First-principles data

At the r²SCAN + Boltzmann transport with a constant relaxation time level, tetragonal YC2 (space group I4/mmm) (r2SCAN structure) (remark: this method missed its lab check on Hall coefficients for a constant mean free path) shows an ordinary RH at 295 K (H ∥ a, low-field limit, negative if electron-like) of -2.57 ×10⁻¹⁰ m³/C, an initial slope dρ_H/dB of the ordinary Hall resistivity at 295 K for B ∥ c (negative if electron-like) of -1.50 ×10⁻¹⁰ m³/C and an ordinary RH at 295 K (low-field limit, directional average, negative if electron-like) of -2.21 ×10⁻¹⁰ m³/C.

At the r²SCAN + Boltzmann transport with a constant relaxation time level, Sc3TlC (space group Pm-3m) (r2SCAN structure) (remark: this method missed its lab check on Hall coefficients for a constant mean free path; its Fermi surface is small, so slight doping could change this greatly) shows a low-field ordinary Hall constant at 295 K (positive if hole-like) of -127 ×10⁻¹⁰ m³/C.

At the r²SCAN + Boltzmann transport with a constant relaxation time level, ScNi4As2 (space group P42/mnm) (r²SCAN geometry) (remark: this method missed its lab check on Hall coefficients for a constant mean free path; the mean Hall coefficient's sign depends on the scattering that is assumed; so anisotropic that a polycrystal's value can lie far from the mean) shows an ordinary RH at 295 K (H ∥ a, low-field limit, negative if electron-like) of 0.527 ×10⁻¹⁰ m³/C, an initial slope dρ_H/dB of the ordinary Hall resistivity at 295 K for B ∥ c (negative if electron-like) of 4.44 ×10⁻¹⁰ m³/C and an ordinary RH at 295 K (low-field limit, directional average, negative if electron-like) of 1.83 ×10⁻¹⁰ m³/C.

According to PBEsol + Boltzmann transport with a constant relaxation time, L12 ScRh3 (r²SCAN geometry) (remark: the same calculation in r2SCAN missed its lab check on Hall coefficients for a constant mean free path; the mean Hall coefficient's sign depends on the scattering that is assumed) has a low-field ordinary Hall constant at 295 K (positive if hole-like) of 1.10 ×10⁻¹⁰ m³/C.

At the LAK + Boltzmann transport with a constant mean free path level, Rh6Sn4B (space group P63/mmc) (r²SCAN geometry) (remark: the same calculation in r2SCAN missed its lab check; a component's sign depends on the scattering that is assumed; so anisotropic that a polycrystal's value can lie far from the mean) shows an ordinary RH at 295 K (H ∥ a, low-field limit, negative if electron-like) of 8.96 ×10⁻¹⁰ m³/C, an initial slope dρ_H/dB of the ordinary Hall resistivity at 295 K for B ∥ c (negative if electron-like) of 1.44 ×10⁻¹⁰ m³/C and an ordinary RH at 295 K (low-field limit, directional average, negative if electron-like) of 6.45 ×10⁻¹⁰ m³/C.

According to HSE06 + Boltzmann transport with a constant mean free path, CrB-type ScSi (structure optimized with r2SCAN, axes chosen so that b > a > c) (remark: the same calculation in r2SCAN missed its lab check; so anisotropic that a polycrystal's value can lie far from the mean) has an ordinary RH at 295 K (H ∥ a, low-field limit, negative if electron-like) of 0.208 ×10⁻¹⁰ m³/C, an ordinary low-field Hall coefficient RH for B ∥ b at 295 K (negative for electrons) of 0.172 ×10⁻¹⁰ m³/C, an initial slope dρ_H/dB of the ordinary Hall resistivity at 295 K for B ∥ c (negative if electron-like) of 3.22 ×10⁻¹⁰ m³/C and an ordinary RH at 295 K (low-field limit, directional average, negative if electron-like) of 1.20 ×10⁻¹⁰ m³/C.

According to HSE06 + Boltzmann transport with a constant mean free path, NbRhP (space group Pnma) (after r2SCAN structural relaxation, unit cell with b < a < c) (remark: the same calculation in r2SCAN missed its lab check; a component's sign depends on the scattering that is assumed) has an ordinary RH at 295 K (H ∥ a, low-field limit, negative if electron-like) of 0.659 ×10⁻¹⁰ m³/C, an ordinary low-field Hall coefficient RH for B ∥ b at 295 K (negative for electrons) of -5.05 ×10⁻¹⁰ m³/C, an initial slope dρ_H/dB of the ordinary Hall resistivity at 295 K for B ∥ c (negative if electron-like) of -3.36 ×10⁻¹⁰ m³/C and an ordinary RH at 295 K (low-field limit, directional average, negative if electron-like) of -2.58 ×10⁻¹⁰ m³/C.

According to r²SCAN + Boltzmann transport with a constant relaxation time, Ta3Ni2Si (space group Fd-3m) (r²SCAN geometry) (remark: this method missed its lab check on Hall coefficients for a constant mean free path; the mean Hall coefficient's sign depends on the scattering that is assumed) has a low-field ordinary Hall constant at 295 K (positive if hole-like) of 1.32 ×10⁻¹⁰ m³/C.